First-principles data

## pristine Si(001)(2×1), band of the rock of SiH2 bonded to C and Ge (mixed with the rock of CH3 bonded to Si; one mode per cell) at the reacting site after the step SiH3CH3(g) → SiH2CH3* + H* (at neighbouring atoms of two dimers in one row (bare Si and bare Ge)), 2.4 nm² cell
rev-vdW-DF2 results
remark: the product may have lower forms
harmonic wavenumber: 430 cm-1

## (101) surface of α-cristobalite SiO2 with 4.9 Q³ silanols/nm², band of the antisymmetric Si-O stretch of O bonded to two Si (one mode per cell) at the reacting site after the step O-H* + SiMe2(NMe2)2 → O-SiMe2(NMe2)* + HNMe2, 1.6 nm² cell
r²SCAN+rVV10 results
remark: such values missed their lab check in r2SCAN+rVV10; the product may have lower forms
harmonic wavenumber: 1107 cm-1
harmonic wavenumber with D in place of H: 1109 cm-1